DFT results

When a 6-atom In cluster on bare α-Al2O3(0001) (lowest heaped or upright form) is calculated with r2SCAN+rVV10, the smallest In-In separation within the cluster is 2.81 Å, the distance to the nearest surface O atom is 2.23 Å, the total Bader charge of the cluster is 0.60 e, the cluster-projected net spin moment, Hirshfeld scheme is 0.0 μ_B and the metal–support adhesion energy of the whole cluster, with the free cluster held in its adsorbed shape (positive if bound) is 5.20 eV.
When a 6-atom In cluster on monolayer MoS2 (lowest heaped or upright form) is calculated with r2SCAN+rVV10, the smallest In-In separation within the cluster is 2.91 Å, the distance to the nearest surface S atom is 2.85 Å, the total Bader charge of the cluster is 0.85 e, the cluster-projected net spin moment, Hirshfeld scheme is 0.0 μ_B and the metal–support adhesion energy of the whole cluster, with the free cluster held in its adsorbed shape (positive if bound) is 1.76 eV.
When a 2-atom In cluster on the bare m-HfO$_2$($\bar{1}$11) surface (most stable of the structures adsorbed flat) is calculated with r2SCAN+rVV10, the smallest In-In separation within the cluster is 3.03 Å, the distance to the nearest surface O atom is 2.44 Å, the total Bader charge of the cluster is 0.36 e, the cluster-projected net spin moment, Hirshfeld scheme is 0.0 μ_B and the metal–support adhesion energy of the whole cluster, with the free cluster held in its adsorbed shape (positive if bound) is 2.11 eV.